DFT results

At the TASK on r²SCAN geometries level, the monoclinic β polymorph of Ga2O3 (C2/m) with Ga-site Te doping (site fraction 4.17%, dopant density 1.6×10²¹/cm³) (dopants: neutral and periodic, site neighbors: 6 O, lattice: undoped r2SCAN, site symmetry: m, SOC: off) (remark: not checked against measurements; another form is close in energy, and other methods may prefer it) shows a computed mean energy of the minority-spin Te s level in the gap (above the valence band edge) of 1.46 eV, a computed bottom of the minority-spin Te s level in the gap (above the valence band edge) of 1.29 eV, a computed top of the minority-spin Te s level in the gap (above the valence band edge) of 1.54 eV, a filling of the minority-spin Te s level in the gap of 100 % and a share on Te of the minority-spin Te s level in the gap of 26 %.